Cd2GeAs4 (#62), interstitial O; the study of a defect (r2SCAN, against HSE06's band edges); mid-gap defect formation energy in the most favourable chemical-potential limit 1.52 eV; midgap interstitial formation energy E_form relative to the elemental phase -1.13 eV
calcium nitride (Ca3N2) (#12); r2SCAN+rVV10; modulus of rigidity 36 GPa; modulus of elasticity 94 GPa
SrLa7Cu4Sn4O24 (#6); DFT (r2SCAN); volumetric mass density 7.01 g/cm^3; decomposition energy (negative if stable) 27 meV/atom; cohesion energy 5.69 eV/atom; Fermi-level density of states 0.19 per eV per atom
Ruddlesden-Popper Sr3Fe2O6 (I4/mmm); hybrid DFT (HSE06); formation energy per atom -2.42 eV/atom; vs experimental value: formation enthalpy -684.6 kcal/mol (298 K)
InAsTe3 (#160); r2SCAN+rVV10; volumetric mass density 5.84 g/cm^3; decomposition energy (negative if stable) 62 meV/atom; cohesion energy 2.80 eV/atom
GdNbO4 (C2/c); r2SCAN+rVV10; maximum magnetic moment on an individual atom 6.88 μ_B; saturation magnetic polarisation Js 0.00 T; energy gain of the FM state over the most stable alternative spin configuration -1 meV per magnetic atom
alpha-SrCN2 (Pnma); evGW0; calculated bandgap 6.28 eV
AgMg2InTe4 (#121); r2SCAN+rVV10; modulus of rigidity 13 GPa; modulus of elasticity 35 GPa
Rb2HgSnTe4(100) slab (#121), slab: large; the study of adsorption in HSE06 (starting from r2SCAN+rVV10's structures); E_ads of CO (HSE06) -0.11 eV
Sc3Sb2S(10-13) slab (#164); DFT (r2SCAN); E_vac − EF 3.64 eV
double perovskite LiBa2ReO6 (#225); r2SCAN+rVV10; volumetric mass density 7.10 g/cm^3; decomposition energy (negative if stable) -99 meV/atom; cohesion energy 5.77 eV/atom
FeCo6 (#12), Sn in dilute solid solution; DFT (r2SCAN); solution energy of Sn 1.05 eV; enthalpy of solution of Sn at saturation 1.05 eV; Sn solute misfit volume ΔV 8.5 Å³
Ca2Mn(PO4)2·2H2O (#2); r2SCAN+U+rVV10; formation energy per atom -2.39 eV/atom
K3GdI6 (#5); r2SCAN+rVV10 (remark: the magnetic order is undecided); magnetic moment per atom 0.70 μ_B/atom
NaSc3Te4 (#139); r2SCAN+rVV10; volumetric mass density 5.33 g/cm^3; decomposition energy (negative if stable) 64 meV/atom; cohesion energy 4.30 eV/atom; Fermi-level density of states 0.55 per eV per atom
Hf6N5 (#12), interstitial C; DFT (r2SCAN); Eb of one added C atom 2.21 eV; change in cell volume induced by one extra carbon atom 2.2 Å³; total magnetic moment of the cell with one extra C atom relative to the pristine cell 0.00 μ_B
Sc4SeS4 (#12); r2SCAN+rVV10; atomic volume 20.1 Å³ per atom
NaCo2Al9 (#191); DFT (r2SCAN); formation energy per atom -0.28 eV/atom
Ba2Zr3S8 (#12), start: r²SCAN; G0W0@r2SCAN; lowest direct Eg^QP (G0W0 from r2SCAN) 2.95 eV; minimum direct gap minus fundamental gap from G0W0 on top of r2SCAN 0.23 eV
Ba7CaZn16O24 (#69); r2SCANh; calculated fundamental gap including spin–orbit effects 2.90 eV; volumetric mass density 6.47 g/cm^3; decomposition energy (negative if stable) 43 meV/atom
Pb15Zr16NbO48 (P1); DFT (r2SCAN) (remark: the magnetic order is undecided); maximum magnetic moment on an individual atom 1.26 μ_B; saturation magnetic polarisation Js 0.03 T; energy gain of the FM state over the most stable alternative spin configuration 0.0 meV per magnetic atom
NdMg3 (Fm-3m); DFT (r2SCAN) (remark: 4f moments left out); magnetic moment per atom 0.00 μ_B/atom
Fe5Al6 (#71); DFT (r2SCAN); magnetic moment per atom 0.00 μ_B/atom
CaPd3P (#129); DFT (r2SCAN); magnetic moment per atom 0.00 μ_B/atom
NpRh2Cu (P4/mmm); DFT (r2SCAN); calculated bandgap 0.00 eV
ZrWSi(102) slab (#62); DFT (PBEsol); surface energy σ 2.76 J m-2
Be15VO16 (#1); DFT (r2SCAN) (remark: the magnetic order is undecided); maximum magnetic moment on an individual atom 2.02 μ_B; saturation magnetic polarisation Js 0.15 T; energy gain of the FM state over the most stable alternative spin configuration 0.0 meV per magnetic atom
Nb3Rh7 (#65); r2SCAN+rVV10; bulk modulus B0 270 GPa
Nb3Ni2Si (Fd-3m), (211) surface, no spin; DFT (r2SCAN); surface energy σ 2.64 J m-2
PbIn2S4 (C2/m); DFT (r2SCAN); formation energy per atom -0.72 eV/atom
ordered NiGe0.125Si0.875 (#2), neutral missing Ni atom, Ni-rich conditions; DFT (r2SCAN); defect formation energy 1.72 eV
HfZrO4 (P21/c); hybrid DFT (HSE06); calculated bandgap 5.37 eV